Calculated properties

BiSc6Se4 [#63] / DFT-HSE06 / calculated band gap 0.0 eV
YAg7Al6O14 [#148] / DFT-r2SCAN / calculated band gap 1.9 eV